Calculations on a neutral P vacancy (5-fold site) in CuP₂ (P2₁/c) (phosphorus-rich, 24 atoms/cell) with DFT-PBEsol (remark: doubtful: it includes the strain energy of another functional's geometry) yield an E_form of 2.41 eV.

With SevenNet-l3i5 (machine-learned potential), we obtain for a neutral Al vacancy in InAlO₃ (R3c) (40-atom supercell, elemental reference states) an E_form of 11.13 eV.

Calculations on a neutral Cu-on-As antisite in Cu₄SbAs (P4mm) (24-atom supercell, elemental reference states) with MACE-MPA-0 (machine-learned potential) yield an E_form of 0.64 eV.

With SevenNet-0 (machine-learned potential), we obtain for a neutral interstitial H atom in FeNbS₄ (P6̄m2) (24-atom supercell, elemental reference states) (remark: doubtful: it includes the strain energy of another functional's geometry) an E_form of 1.26 eV.

With DFT-PBE, we obtain for a neutral N vacancy (site 2 of 2) in Zr₄CN₃ (P4/mmm) (biaxially strained by +2.4% in the (001) plane, supercell of 32 atoms, pure-element chemical potentials) (remark: doubtful: it includes the strain energy of another functional's geometry) an E_form of 3.70 eV.

With DFT-PBEsol, we obtain for a neutral Sc vacancy in NaCl-type ScAs (arsenic-rich, 32 atoms/cell) an E_form of 2.57 eV.

With DFT-PBEsol, we obtain for a neutral Pt-on-Te antisite in PtTe (R3̄m) (platinum-rich, 28 atoms/cell) (remark: doubtful) an E_form of 1.58 eV.

With AM05, we obtain for a neutral Ge-on-Sb antisite (site 1 of 2) in hexagonal GeSb₄Te₇ (P3̄m1) (36-atom supercell, elemental reference states) (remark: doubtful: it includes the strain energy of another functional's geometry) an E_form of 0.37 eV.

Calculations on a neutral P vacancy in CaNiZnP₂ (I4̄m2) (25-atom supercell, elemental reference states) with DFT-PBE (remark: doubtful: it includes the strain energy of another functional's geometry) yield an E_form of -0.19 eV.

Calculations on a neutral interstitial Li atom in CdMg₄SeTe₄ (R3̄m) (30-atom supercell, elemental reference states) with DFT (LDA) (remark: doubtful: it includes the strain energy of another functional's geometry) yield an E_form of -1.04 eV.

With PET-OMat-S (machine-learned potential), we obtain for a neutral Co vacancy in CoSn₂ (I4/mcm) (tin-rich, 24 atoms/cell) an E_form of 0.29 eV.

Calculations on a neutral Al-on-In antisite in InAl2Sb3 (Cm) (30-atom cell, from the pure elements) with DFT-r2SCAN yield an E_form of 0.00 eV.

Calculations on a neutral Si vacancy (site 7 of 9) in SnSi₉ (Cm) (silicon-rich, 30 atoms/cell) with DFT-PBEsol (remark: doubtful: a label or description may not fit the structure that was computed) yield an E_form of 3.07 eV.

Calculations on a neutral B-on-Ga antisite in calcite-type GaBO3 (R-3c) (40-atom cell, from the pure elements) with MACE-MPA-0 (machine-learned potential) yield an E_form of 1.77 eV.

With SevenNet-l3i5 (machine-learned potential), we obtain for a neutral Ga vacancy in ScGaN₂ (R3̄m) (in-plane biaxial strain of +1%, (0001) orientation (pseudocubic {111}), 28-atom simulation cell, elemental phases as reference) an E_form of 3.31 eV.

With PBE+D3(BJ), we obtain for a neutral Ge-on-Si antisite in Ge₃Si₃N₈ (P6̄) (28-atom supercell, elemental reference states) (remark: doubtful: it includes the strain energy of another functional's geometry) an E_form of 2.70 eV.

Calculations on a neutral As vacancy in CdAs₂O₆ (P3̄1m) (27-atom supercell, elemental reference states) with MACE-MPA-0 (machine-learned potential) yield an E_form of 11.20 eV.

Calculations on a neutral Zr vacancy (next to 6 Se) in Zr₂Pt₃S₃Se₇ (P3m1) (45-atom supercell, elemental reference states) with r²SCAN+D3(BJ) yield an E_form of 8.11 eV.

With DFT-PBE, we obtain for a neutral Al-on-P antisite (site 3 of 3) in Ga₅AlP₃As₃ (P1) (36-atom supercell, elemental reference states) (remark: doubtful: it includes the strain energy of another functional's geometry) an E_form of 2.98 eV.

With DFT-PBEsol, we obtain for a neutral Hg-on-S antisite in CdHgS2 (P-4m2) (32-atom cell, from the pure elements) an E_form of 2.74 eV.

With DFT-PBE, we obtain for a neutral Hf vacancy (site 1 of 4) in Hf₄N₃ (R3m) (hafnium-rich, 28 atoms/cell) (remark: doubtful: it includes the strain energy of another functional's geometry) an E_form of 2.80 eV.

Calculations on a neutral Y vacancy (site 3 of 3) in Y₃GaAlN₅ (Cm) (30-atom supercell, elemental reference states) with DFT-PBEsol yield an E_form of 7.88 eV.

Calculations on a neutral Se interstitial in Cd2SeTe (P-4m2) (under +2% of biaxial strain in the (001) plane, 32-atom cell, from the pure elements) with PBE+D3(BJ) (remark: doubtful: it includes the strain energy of another functional's geometry) yield an E_form of 0.95 eV.

With DFT-PBEsol, we obtain for a neutral Cd vacancy in wurtzite CdTe (cadmium-rich, 36 atoms/cell) an E_form of 2.47 eV.